First-principles data

With MACE-MPA-0 (machine-learned potential), we obtain for Ni2Sn (P63/mmc, no. 194) a compression modulus of 151 GPa.
Calculations on a neutral Co-on-Ge antisite in Co3Ga3Ge (R-3m) (28-atom cell) with HSE06 yield a mean density of states in a window of roughly ±0.4 eV centred on E_F of 0.223 states/eV per atom, a spin polarisation near the Fermi level of 25.39 %, a net μ_spin per cell of 13.46 μ_B and a maximum atom-resolved spin moment of 2.165 μ_B.
Calculations on CrMnIrSi (F-43m, no. 216) with SevenNet-0 (machine-learned potential) (remark: without LO-TO splitting) yield a highest optical phonon frequency at Γ of 296 cm-1.
Calculations on Vac_Pd[0] (5-fold site) in La2Pd3InSn4 (P-4m2, no. 115) (pure-element reservoirs, 30-atom supercell) with r²SCAN yield a defect formation energy of 1.46 eV.
With PET-MAD-S 1.6+D3(BJ) (machine-learned potential), we obtain for ScAgTe2 (P-3m1, no. 164) a c44 of 10.85 GPa, a Hill-averaged Poisson ratio of 0.396, a longitudinal wave velocity of the polycrystalline aggregate of 3.402 km s⁻¹, a polycrystalline transverse sound velocity of 1.414 km s⁻¹ and a Debye temperature Θ_D from the average sound velocity of 161.3 K.
With PBEsol, we obtain for B substituting for C (site 5 of 6) in Ta2TiSi3C6 (P3m1) (1 in 18) a substitution energy E_sub of 1.31 eV.
Calculations on Ga substituting for Si in Pt5PbSi (P4/mmm) (1 in 4) with optPBE-vdW yield a mean density of states in a window of roughly ±0.4 eV centred on E_F of 0.333 states/eV per atom.
With PBEsol, we obtain for the (110) surface of Ta3W4Mo (P4/mmm) (11.3 Å film) a surface energy σ of 3.27 J/m^2.
With r²SCAN, we obtain for In3GaAl2Sb6 (Pmm2, no. 25) a theoretical largest gap near E_F of 0.596 eV and a theoretical energy gap between occupied and unoccupied states of 0.596 eV.
With PET-MAD-S 1.6 (machine-learned potential), we obtain for Cs5KH4F2 (C2/m, no. 12) a shear modulus (VRH average) of 8.48 GPa, an E_VRH of 20.86 GPa, a highest Γ-point phonon frequency of the simulation cell of 693.6 cm-1, an alloy formation enthalpy from the Immm parent compounds K3H2F and Cs3H2F of 11.29 meV/atom, a Hill-averaged Poisson ratio of 0.230 and a longitudinal wave velocity of the polycrystalline aggregate of 2.587 km s⁻¹.
Calculations on CaNiAgGe (P4/nmm, no. 129) with r²SCAN yield a mean density of states in a window of roughly ±0.2 eV centred on E_F of 0.616 states/eV per atom.
Calculations on Si_Cu (site 1 of 2) in enargite-type Cu3SbS4 (on 1 of 12 sublattice sites) with SevenNet-l3i5 (machine-learned potential) yield a substitution energy E_sub of -0.79 eV.
Calculations on FeSeS(010) surface (P21/c, no. 14) (13.8 Å thin film) with r²SCAN yield an ionization energy of 5.13 eV.
With BEEF-vdW, we obtain for H_i[0] in Ta3MoSi2 (Fmm2, no. 42) (36-atom supercell) a mean density of states in a window of roughly ±0.4 eV centred on E_F of 0.668 states/eV per atom.
Calculations on LaNiSiN(100) surface (P4/nmm, no. 129) (7.6 Å thin film) with r²SCAN yield a surface energy σ of 1.60 J/m^2.
With HSE06, we obtain for NiAl5(11-20) surface (P-3m1, no. 164) (4.2 Å thin film) (remark: doubtful) a mean density of states in a window of roughly ±0.2 eV centred on E_F of 0.334 states/eV per atom.
Calculations on P_O (site 1 of 9) in La4LuScO9 (Cm, no. 8) (on 1 of 18 sublattice sites) with PBEsol yield a net μ_spin per cell of 1 μ_B and a maximum atom-resolved spin moment of 0.471 μ_B.
With r²SCAN, we obtain for Au3Ag4 (Immm) a mean density of states in a window of roughly ±0.2 eV centred on E_F of 0.250 states/eV per atom.
With HSE06, we obtain for Sc_Ta in TaRhCo4 (F-43m, no. 216) (on 1 of 4 sublattice sites) (remark: doubtful: the cells may be in different spin or electronic states, so their differences needn't come from the stated change) a substitution energy E_sub of -1.02 eV.
With PBEsol, we obtain for V5Cr(100) surface (Cmmm, no. 65) (6.2 Å thin film) a work function φ of 4.91 eV.
Calculations on Mn5FeC2 (Pmn21) with PBEsol yield a mean density of states in a window of roughly ±0.4 eV centred on E_F of 1.160 states/eV per atom and an alloy formation enthalpy from the Pnma parent compounds Mn3C and Fe3C of -0.948 meV/atom.
With r²SCAN, we obtain for Mg4Al7Ge (C2, no. 5) (intermediate pair) a mean density of states in a window of roughly ±0.4 eV centred on E_F of 0.404 states/eV per atom.
With LAK, we obtain for Mg2IrAl3 (P63/mmc) a mean density of states in a window of roughly ±0.4 eV centred on E_F of 0.370 states/eV per atom.
Calculations on the (110) surface of Y3PdCu2 (P4/mmm) (4.9 Å film) with HSE06 yield a mean density of states in a window of roughly ±0.2 eV centred on E_F of 0.693 states/eV per atom.